Calculated properties

Compound  Space group  System  Functional  Remark  Result
auricupride (Cu3Au)  -  Cd-on-Cu substitution (Cd_{Cu}), site fraction 1/24  GAM  doubtful  density of states within about 0.4 eV of the Fermi level 0.304 states/eV per atom
Fe2EuSi2  I4/mmm, No. 139  Ru-on-Fe substitution (Ru_{Fe}), site fraction 1/10  HSEsol  -  density of states within about 0.4 eV of the Fermi level 0.408 states/eV per atom; spin polarisation near the Fermi level 34.50 %; net spin moment of the cell 56.68 μB; largest spin moment on one atom 6.853 μB
In3Se4  R-3m  -  r2SCAN+D3(BJ)  -  density of states within about 0.4 eV of the Fermi level 0.170 states/eV per atom
Mn2Ni4Au2N  I4/mmm  -  GGA-PBEsol  not the ground state  density of states within about 0.4 eV of the Fermi level 0.666 states/eV per atom; spin polarisation near the Fermi level -18.22 %; largest spin moment on one atom 3.016 μB
Sn3Al2Zn3N8  Pm, No. 6  neutral vacant Al site (Va_{Al}) (site 2 of 2), supercell of 32 atoms  GGA-PBEsol  -  density of states within about 0.4 eV of the Fermi level 0.255 states/eV per atom
ordered Cu4Si0.5Ge0.5  P4/m, No. 83  -  r²SCAN  -  density of states within about 0.4 eV of the Fermi level 0.247 states/eV per atom; energy of mixing from Cu4Ge and Cu4Si in the C2/m structure 1.044 meV/atom
ZnSrSb2  P4/nmm, No. 129  neutral Sb on the Zn site (Sb_{Zn}), supercell of 32 atoms  HSE  doubtful  density of states within about 0.4 eV of the Fermi level 0.216 states/eV per atom
ordered Ta0.5Nb0.5C  P-1, No. 2  neutral vacant C site (Va_{C}) (site 1 of 5), supercell of 32 atoms  r2SCAN+D3(BJ)-ATM+SOC  -  density of states within about 0.4 eV of the Fermi level 0.342 states/eV per atom